DFT results

[r2SCAN] a-InZnO (In:Zn = 5:1), O atom (bonded to 3 In and 1 Zn; 3.31 Å from the defect) at interstitial H (charge -1; as a hydroxyl; nearest metals Zn at 2.4 Å, In at 2.6 Å, In at 2.6 Å, In at 2.7 Å and In at 2.9 Å) (remark: not checked against measurements; a learned potential made the glass; metals trap two of the electrons, and in HSE06 such forms are almost never as stable as charge +1; includes a lasting rearrangement of the glass; without the cell's charged background, about 0.2 eV higher per unit of positive charge; with the core hole its sign may differ): ΔEB(O 1s, initial state) with respect to the pristine-film O average = 0.03 eV, O 1s binding energy shift in the initial-state approximation, relative to the same atom without the defect = -0.13 eV
[PBEsol on HSE06 geometries] sapphire (Al2O3), C on the Al site complexed with C on the Al site, charge +3, spin 1/2, about C1 symmetry, nucleus: C with 3 O at 1.27 to 1.31 Å, part of the defect, 4.17 Å from the atom with the most spin: carbon-13 contact hyperfine coupling = -0.05 MHz, axial component b of the carbon-13 hyperfine tensor (A∥ = a + 2b) = 0.18 MHz, net spin within the atom's Voronoi cell = 0.000 electrons
[r²SCAN molecular dynamics] Si(110) with singly terminated top-layer atoms (0.8 per nm² carrying F instead of H, any others keeping H), recoil ejection of SiF from the surface, 10.1 eV center-of-mass recoil of SiF along the outward normal, with its Si atom 1.31 Å below the highest atom and 3 Si-Si bonds to the substrate, cell area 1.25 nm², T = 0 K, one trajectory: Δz of SiF at 8.34 fs = 0.53 Å, Δz of SiF at 17.1 fs = 1.03 Å, Δz of SiF at 27.6 fs = 1.56 Å, Δz of SiF at 39.6 fs = 2.05 Å, Δz of SiF at 53.1 fs = 2.51 Å, Δz of SiF at 71.1 fs = 3.02 Å
[r²SCAN on HSE06 geometries] sinoite (Si2N2O), Al on the Si site complexed with Al on the Si site, charge -1, spin 1/2, about C1 symmetry, nucleus: N with 1 Si at 1.73 Å and 2 Al at 1.87 to 1.88 Å, with the most spin (remark: in a test radical the isotropic part was over 25% off the all-electron value): ¹⁴N isotropic hyperfine coupling constant = 44.2 MHz, axial part b of the ¹⁴N hyperfine interaction (A∥ = a_iso + 2b) = 36.6 MHz
[harmonic transition-state theory on rev-vdW-DF2] elementary step AlI3* → AlI2* + I* on Al3Ti(110) (Al termination) with CH3CH(CH3)O pre-adsorbed at 3.6 per nm², slab cell with a surface area of 1.4 nm² (remark: this method missed its lab check on clean surfaces' barriers; the saddle has no imaginary mode on a rigid slab; the layer rearranges into a higher form than its reference, and a lower one may exist; any barrier to entering the layer is left out; may be too fast, as any rise to the separated fragments isn't counted): log10 of the probability of reaction per impinging gas molecule at 300 °C, provided the layer does not block it = 0.0
[r2SCAN] non-crystalline In–Ga–Zn oxide with [In]:[Ga]:[Zn] = 5:1:6, O atom (bonded to 2 In and 1 Zn; 3.68 Å from the defect) at an O vacancy holding one H (charge +1; as H on metal; the missing O was bonded to 3 In and 1 Zn; nearest metals Zn at 2.0 Å, In at 2.3 Å, In at 2.4 Å, In at 2.8 Å and In at 2.8 Å) (remark: not checked against measurements; a learned potential made the glass; without the cell's charged background, about 0.2 eV higher per unit of positive charge; with the core hole its sign may differ): ΔEB(O 1s, initial state) with respect to the pristine-film O average = -0.32 eV, O 1s binding energy shift in the initial-state approximation, relative to the same atom without the defect = 0.09 eV
[PBEsol at r²SCAN's lattice] o-HfO2 (Pca2_1), O vacancy complexed with a H interstitial, net charge -1, oxygen site of coordination number 4, defect symmetry C1: mean separation of the defect's hydrogen atom from 2 neighbouring hafnium atoms = 1.951 Å
[r²SCAN ΔSCF] CaF2 (Fm-3m), Na on the Ca site complexed with Y on the Ca site, charge 0, atom: Na with 8 F at 2.37 to 2.52 Å, part of the defect (remark: such values missed their lab check, which had only other elements): Na 1s binding energy minus that of sodium substituting for calcium in charge state -1 = 0.50 eV, initial-state contribution to the Na 1s core-level shift relative to substitutional Na on the Ca site in charge state -1 = 0.51 eV, final-state component of the Na 1s CLS (vs. Na_Ca with q = -1) = -0.01 eV
[harmonic transition-state theory on r²SCAN+rVV10//rev-vdW-DF2] dissociation of adsorbed CH3CH2OH into adsorbed CH3CH2O and H on PF3-precovered Rh(111) (3.0 PF3 per nm²), slab cell with a surface area of 1.01 nm² (remark: the same calculation in rev-vdW-DF2 missed its lab check on clean surfaces' barriers; the slab's lower magnetic state isn't used): log10 of the forward rate coefficient in s⁻¹ at 200 °C = 5.7, log10 of the forward rate coefficient in s⁻¹ at 300 °C = 7.0, log10 of the forward rate coefficient in s⁻¹ at 400 °C = 8.0, 300 °C reverse rate constant per site at unit coverages, log10(k/s⁻¹) = 4.0
[r²SCAN+rVV10] a free-standing (100) film of 6 cation layers cut from body-centred tetragonal (P42/mnm) AlN, indexed on a 5.3 × 5.3 × 3.1 Å cell, 2×1 cell, with 2 H2O taken up on each face per 33 Å² cell (remark: not checked against measurements): separation of cation layers 1 and 2 (layer 1 outermost, mean of the two faces) = 2.670 Å, separation of cation layers 2 and 3 (layer 1 outermost, mean of the two faces) = 2.641 Å, separation of cation layers 3 and 4 (layer 1 outermost, mean of the two faces) = 2.639 Å
[harmonic transition-state theory on rev-vdW-DF2] reaction cyclo[C(CH3)(NCH3)N(CH3)Si]* → SiC(CH3)(NCH3)2* on Ni/Si-terminated NiSi(010) (axes b < a < c) (remark: this method missed its lab check on barriers; the surface itself rearranges; a pose that displaces a surface atom is lower; the barrier may be far too high, as the path may not begin at the reactant's lowest pose): log10(k_rev/s⁻¹) at 300 °C = 8.5
[DD-r²SCAN] bixbyite In2O3 (Ia-3), Te on the O site, net spin moment: 0 μB for charge +4, 1 μB for charge +3 (remark: it has rearranged away from the named sites; one charge is never the lowest (negative U); from an extrapolated curve; such barriers missed their lab check, and real ones can be far lower): classical electron trapping barrier from configuration-coordinate potential energy curves, defect charge +4 before capture = 0.00 eV, Marcus activation energy for electron capture by the defect in charge state +4 = 0.01 eV
[rev-vdW-DF2] gaseous Mn2(C4H14NSi2)4 in the saturated vapor over solid Mn2(C4H14NSi2)4 (C4H14NSi2 has SMILES C[SiH](C)[N-][SiH](C)C), 1 formula unit per primitive cell of the P-1 molecular crystal (remark: this method missed its lab check on differences between like compounds; melting and decomposition are ignored; this method overstates metal-organics' vapor pressures, on average over tenfold; the crystal's bond lengths may be wrong, to judge by measurements; a very soft mode may overstate the entropy and pressure; this functional's sublimation energies depend on the pseudopotentials): mole fraction at T(P_vap = 1 Torr) = 0.81
[PBEsol on r²SCAN geometries] Ti3SiC2 (P6_3/mmc), Zn diffusion by exchange with a vacancy, substituting for Si, as a complex with a vacant Si site (remark: the same calculation in r2SCAN missed its lab check): activation energy of diffusion at a fixed vacancy concentration = 0.86 eV
[r²SCAN+rVV10] clean Al(111), gain peak (mostly the antisymmetric C-H stretch of CH3 bonded to Si) in the infrared difference spectrum (after less before, reacting groups only, field normal to the surface, 20 cm-1 line width) of the step SiMe3(NMe2) → SiMe3* + NMe2*, 1.1 nm² per periodic cell (remark: not checked against measurements; the product may have lower forms): IR intensity gain per cell, expressed as a single line of equal peak height = 14 km/mol
[RPBE//rev-vdW-DF2] atomic I adsorbed on Co/Si-terminated CoSi(100) precovered with 1.9 (EtCp) per nm², slab cell with a surface area of 1.56 nm² (remark: the same calculation in rev-vdW-DF2 missed its lab check on clean surfaces): adsorption energy, with more negative values meaning stronger binding = -2.09 eV
[r2SCAN] non-crystalline In–Ga–Zn oxide with [In]:[Ga]:[Zn] = 3:2:1, Zn atom (bonded to 5 O; 3.89 Å from the defect) at an O vacancy (charge 0; the missing O was bonded to 1 In, 1 Ga and 1 Zn; nearest metals Zn at 2.1 Å, In at 2.3 Å, Ga at 2.5 Å, Ga at 2.6 Å and Zn at 3.2 Å) (remark: not checked against measurements; a learned potential made the glass; with the core hole its sign may differ): ΔEB(Zn 1s, initial state) with respect to the pristine-film Zn average = -0.41 eV, Zn 1s binding energy shift in the initial-state approximation, relative to the same atom without the defect = -0.08 eV
[r2SCAN] Ge-I, F interstitial complexed with a F interstitial, at the measured lattice, charge 0, C2h symmetry, atom: the other of the defect's two F, with 2 Ge and 1 F as neighbours (remark: the cell may be too small): highest local vibrational mode (LVM) frequency with only this atom allowed to move = 337 cm-1, Einstein-oscillator wavenumber ν̃_E for one atom vibrating along its second-stiffest axis in an otherwise rigid lattice = 331 cm-1, Einstein wavenumber along the softest principal axis (all other atoms fixed) = 121 cm-1
[r2SCAN] non-crystalline In–Ga–Zn oxide with [In]:[Ga]:[Zn] = 1:1:2, Ga atom (bonded to 4 O; 2.70 Å from the defect) at an O vacancy (charge +2; the missing O was bonded to 1 Ga and 3 Zn; nearest metals Zn at 2.2 Å, Zn at 2.3 Å, Zn at 2.3 Å, Ga at 2.7 Å and Zn at 3.2 Å) (remark: not checked against measurements; a learned potential made the glass; without the cell's charged background, about 0.2 eV higher per unit of positive charge; with the core hole its sign may differ): ΔEB(Ga 1s, initial state) with respect to the pristine-film Ga average = 0.42 eV, Ga 1s binding energy shift in the initial-state approximation, relative to the same atom without the defect = 0.58 eV
[r²SCAN + T-matrix] AlSb (F-43m), interstitial Si, charge +2 (remark: not checked against measurements; the defect's scattering is probably a little low; a charged defect's resonance can depend on the cell's size): frequency of the lowest phonon-scattering resonance, sharp or broad, determined from scattering phase shifts = 3.1 THz
[DD-PBE0 on HSE06 geometries] baddeleyite (ZrO2), Cl on the O site complexed with a F interstitial, charge -1, spin 1/2, on the O site with 3 Zr at a mean 2.09 Å, about C1 symmetry, nucleus: Zr with 6 O at 2.12 to 2.30 Å and 1 Cl at 2.48 Å, with the most spin: net spin within the atom's Voronoi cell = 0.426 electrons
[PBEsol on HSE06 geometries] HfZrO4 (Pc), Sc on Hf's site next to Y on Hf's site, polar orthorhombic phase, Hf and Zr in alternate (001) planes, charge -1, spin 1/2, about C1 symmetry, nucleus: Hf with 7 O at 2.08 to 2.23 Å, 3.58 Å from the atom with the most spin (remark: this charge is never the stable one; the isotropic part lacks core polarization): A_iso(¹⁷⁷Hf) = -12.2 MHz, ¹⁷⁷Hf dipolar HFC A_dip (A∥ = A_iso + 2A_dip) = -0.16 MHz
[DD-RSH-CAM] HfSiO4 (I41/amd), Ce on Hf's site (remark: not checked against measurements): emission FWHM at room temperature for hole capture in charge state -1 = 0.76 eV
[optB88-vdW//rev-vdW-DF2] Ru(dmbd)(CO)3* → Ru(CO)3* + dmbd* step on a ruthenium(10-15) surface precovered with 5.9 NH per nm², 1.69 nm² cell, dmbd: 2,3-dimethylbutadiene (remark: the same calculation in rev-vdW-DF2 missed its lab check on clean surfaces' barriers; the layer rearranges into a higher form than its reference, and a lower one may exist; the search may have missed a lower arrangement of the layer): transition-state energy relative to the gas-phase reactant = -2.31 eV
[PBEsol on rescaled r²SCAN geometries] MoP (P-6m2), free-standing 0.65 nm thick (11-20) film, 4 atomic planes, ordered array of 5.6 O adatoms per nm² on the upper surface (remark: this method missed its lab check on elements' work functions): average work function of the top and bottom surfaces = 5.32 eV
[r2SCAN] an O vacancy near the interface of amorphous Y2O3 on amorphous SiO2, 5.6 Å into the amorphous SiO2 from interface 1, at a site bonded to 2 Si, Fermi level at the VBM of amorphous Y2O3, against O2 molecules (remark: one site in one model; includes a wider rearrangement of the stack; an unsure charge correction; not checked against measurements): formation energy, charge state +2 = 3.36 eV
[one-shot HSE06 on r²SCAN+rVV10 orbitals and geometries] free-standing ZnO(110) film, zinc blende (F-43m), 10 cation layers, Miller indices referred to a 4.5 × 4.5 × 4.5 Å cell, 2×2 surface cell, 3 HF adsorbed per 58 Å² cell on each surface (remark: not checked against measurements): surface energy σ (mean of both faces, relative to the crystal and free HF at 0 K) = -0.3 J m-2, formation energy from bulk wurtzite (P63mc) and free HF molecules at 0 K = -30.2 meV per cation, energy of the bulk phase the film was cut from, relative to bulk wurtzite (P63mc) = 22.6 meV per cation, total-energy change on adsorption per HF added to the pristine slab (negative if stabilizing) = -1.600 eV
[LAK on r²SCAN geometries] glassy Ga2O3, O atom (bonded to 3 Ga at 1.83 to 1.95 Å), defect-free, melt-quenched sample 6 (remark: such values missed their lab check; a learned potential made the glass): ¹⁷O NMR quadrupolar coupling parameter C_Q = 4.48 MHz
[r2SCAN] GaAs (F-43m), Si on As's site at the As core of the Lomer edge dislocation, Burgers vector 1/2⟨110⟩, line along ⟨110⟩, glide plane (001), core structure: 5/7 ring, one defect per 16.0 Å of line (remark: the crystal between the cell's cores is strongly sheared): Si nearest-neighbour distance at the dislocation core (q = -1) = 2.35 Å, Löwdin charge on Si at the dislocation core in charge state -1 = 0.04 e, core-centre distance of the minimum-energy site, charge -1 = 1.9 Å, excess Voronoi cell volume in the defect-free core at its preferred segregation site (charge state -1) = 4.2 %
[HSE06] one Si atom replacing C in the vicinity of the SiO2/4H-SiC(1-100) interface, on the 4H-SiC side, 2.1 Å from interface 2, site with 4 Si nearest neighbors (remark: one site in one model; a metastable level; this method missed its lab check): optical charge-transition level from charge +1 to 0, relative to the 4H-SiC VBM = 0.87 eV, energy gained by relaxing the defect in charge state 0 from the geometry of charge state +1 = 0.53 eV, ΔQ between the relaxed geometries of charge states +1 and 0 = 1.2 amu^½ Å
[r2SCAN] Ni at the Σ13 (431)[-111] symmetric tilt grain boundary in fcc Cu, substituting for Cu 2.8 Å from the boundary plane, one solute atom per 0.98 nm² (remark: this method missed its lab check): segregation energy relative to a substitutional site in bulk Cu (negative = favorable segregation) = 0.05 eV
[DD-PBE0 on HSE06 geometries] β-Si3N4 (P6_3/m), Mg on the Si site complexed with a Si-on-N antisite defect, charge -2, spin 1/2, on the N site with 3 Si at a mean 1.74 Å, about Cs symmetry, nucleus: Si with 4 N at 1.69 to 1.74 Å, 4.14 Å from the atom with the most spin, mean of 2 alike: net spin within the atom's Voronoi cell = 0.009 electrons